DFT results

Q: What does r2SCAN+rVV10 give for indium metal in No. 47?
A: The ρ is 7.25 g/cm³, the E_hull (compound itself excluded from the hull) is 16 meV per atom, the atomisation energy per atom is 2.63 eV/atom and the D(EF) is 0.42 per eV per atom.
Experiment gives In (I4/mmm) a cohesive energy of 244 kJ/mol (enthalpy of atomization). Experiment gives In (distorted ccp, I4/mmm) a density of 7.31 g/cm³.